Formula & Case & Method & Remark & Shortest bond from adsorbate Ru to surface Re [Å] & Shortest bond from adsorbate C to surface Re [Å] & Largest change in Ru-C bond length on adsorption [Å] & Largest change in C-C bond length on adsorption [Å] & Largest change in C-H bond length on adsorption [Å] \\
\hline
RuCp2 adsorbed on bare Re(0001) & adsorbed without dissociation, 0.95/nm² & r²SCAN+rVV10 & partly dissociated, with a bond stretched by over 18%; at best metastable, as a reacted form is lower in r2SCAN+rVV10 & 2.56 & 2.29 & 2.416 & 0.079 & 0.016 \\